First-principles data

When monoclinic Cu2SiS3 [Cc] (at 2.5 GPa) is calculated with hybrid DFT (HSE06), the mean atomic volume is 17.3 Å^3/atom.